Computed values

* TiCoPt$_{2}$ in P4/mmm, #123: r2SCAN modulus of elasticity in shear 126 GPa, E 319 GPa
* LiGaSe2 in Pna21: r²SCAN+rVV10 modulus of elasticity in shear 19 GPa, E 50 GPa
* Pt$_{3}$Bi$_{2}$Se$_{2}$ in C2/m, #12: r2SCAN modulus of elasticity in shear 14 GPa, E 40 GPa
* Ti$_{2}$VO$_{4}$ in C2/m, #12: r²SCAN+U modulus of elasticity in shear 89 GPa, E 223 GPa
* Cu2InTe3 in Cc: r²SCAN+rVV10 modulus of elasticity in shear 17 GPa, E 47 GPa
* YFe$_{6}$Ga$_{6}$ in Immm, #71: r2SCAN modulus of elasticity in shear 71 GPa, E 180 GPa
* Pb2Lu2O7 in Fd-3m: r2SCAN modulus of elasticity in shear 81 GPa, E 208 GPa
* ScInS$_{2}$ in P6$_{3}$/mmc, #194: r2SCAN modulus of elasticity in shear 31 GPa, E 77 GPa